* Bi diffusion along the Σ5 (310)[001] symmetric tilt grain boundary in fcc Cu: PBEsol (remark: the same calculation in r2SCAN missed its lab check) migration barrier of the pair of substitutional Bi and a vacancy on Cu sites (along [001]) 1.80 eV, migration barrier of the pair of substitutional Bi and a vacancy on Cu sites (along [1-30]) 2.00 eV